DFT results

[r2SCAN+D3(BJ)] Ta₂NbWS₈ (P6̄m2), neutral Nb_Ta defect, periodic cell with 36 atoms: mean outward displacement of first-shell atoms from the defect site = 0.008 Å, maximum host-atom displacement = 0.009 Å
[HSE06 hybrid DFT] NaReF6 (Fm-3m), (001) surface, 8.4 Å film: largest local spin magnetic moment μ_spin = 1.102 μ_B
[HSE12] Co₂Pt₃Cu(101) surface (P4/mmm), 10.4-Å-thick slab (remark: doubtful: it includes the strain energy of another functional's geometry): E_surf = 1.84 J/m^2
[r2SCAN meta-GGA] CaLa₂O₄ (Fd3̄m), P_O defect, 1 out of 16: total spin moment per cell = 1 μ_B, largest local spin magnetic moment μ_spin = 0.612 μ_B
[r2SCAN meta-GGA] Ag₂HgSiSeTe₃ (Cm): effective mass of electrons = 0.11 m_0
[rVV10] ZrTeSe₄ (C2/m), two-dimensional structure, 1L: ΔHf = -0.52 eV atom⁻¹
[MS1] Hg4S3Se (Pmn21) (remark: doubtful: it includes the strain energy of another functional's geometry): ΔHf = -0.14 eV atom⁻¹
[r2SCAN+SOC] Zr₃Ta₂AlC₂ (P3m1): density of states N(E) averaged over approximately EF ± 0.2 eV = 0.589 states/eV per atom